Simulation summary

Compound	Symmetry	System	Theory	Remark	Energy of formation [eV]
Sn2SSeTe2	C2/m	neutral S on the Sn site (next to 2 Se and 4 Te), supercell size: 36 atoms, reference: pure elements	LDA	-	1.01
BeCdZn$_{2}$S$_{4}$	R3m	neutral antisite Cd on the Zn sublattice (site 2 of 2), relative to the pure elements, supercell of 32 atoms	r2SCAN+rVV10	-	0.66
BaLaPt$_{8}$B$_{2}$	P6/mmm	neutral antisite B on the Pt sublattice (6-fold site), relative to the pure elements, supercell of 36 atoms	r2SCAN	-	1.79
Hf4InGa	P4/mcc	neutral In vacancy, 24-atom cell, from the pure elements	OFR2	doubtful: it includes the strain energy of another functional's geometry	1.57
CdZnSSe	R3m	neutral S vacancy (site 3 of 4), relative to the pure elements, supercell of 48 atoms	r2SCAN+D3(BJ)	-	2.78
SrLa2P2N6	P-1	neutral La vacancy, 33-atom cell, from the pure elements	PET-OMat-S+D3(BJ) (machine-learned potential)	-	6.74
Ca2VO3	C2/m	neutral O vacancy (next to 3 Ca and 3 V), 48-atom cell, from the pure elements	HSE06	doubtful: it includes the strain energy of another functional's geometry	6.18
Ga$_{3}$AlP$_{2}$As$_{2}$	Fmm2	neutral antisite As on the P sublattice, relative to the pure elements, supercell of 32 atoms	PET-OMat-S (machine-learned potential)	-	0.20